crystal  symmetry  method  remark  longitudinal speed of sound in a polycrystal [km/s]  transverse speed of sound in a polycrystal [km/s]  elastic Debye temperature [K]
As1 Ga3 P1 Sb1  P3m1, No. 156  DFT (PBEsol)  doubtful: the k-mesh, or the interpolation on it, may be too coarse  4.731  2.683  309.2
alpha-caesium lead iodide  -  PET-OMAD-S+D3(BJ) (machine-learned potential)  -  2.300  1.216  112.6